Simulation summary

formula, space group, functional, ratio of absorption cross-section to particle volume for a small sphere suspended in water at wavelengths of 400 to 700 nm [μm²/μm³], ratio of absorption cross-section to particle volume for a small sphere suspended in water at wavelengths of 700 to 1350 nm [μm²/μm³]
Ir2ZrIn, Pmmm, r2SCAN meta-GGA, 11, 5.5
Pt₂Ru₃, C2/m, r2SCAN meta-GGA, 6.2, 1.8
AuY₂B₂, Cmmm, r2SCAN meta-GGA, 26, 7.8
Ta6Nb2Au, C2/m, r2SCAN meta-GGA, 15, 3.1
AsTe, I4/mmm, r2SCAN+rVV10, 10, 2.0
Mn₂WV₃, P4/mmm, r2SCAN meta-GGA, 10, 3.6
Zn₂Rh₄Mg₂B, I4/mmm, r2SCAN meta-GGA, 20, 5.6
Mg₂Y₃La, P4/mmm, r2SCAN meta-GGA, 19, 6.3